First-principles data

According to RPBE, Br atom adsorbed on bare RuAl(110) (adsorbate density 1.00 nm^-2) has a shortest interfacial Br-Ru bond, adsorbate Br to substrate Ru of 2.60 Å.

At the RPBE at r2SCAN's lattice level, the boron-oxygen pair (B_{Al}–O_{N}) in wurtzite aluminium nitride (Cs-symmetric defect, net charge +1) shows a mean B–N distance (defect B to 3 N neighbours) of 1.532 Å and a mean O–Al distance (defect O to 3 Al neighbours) of 1.845 Å.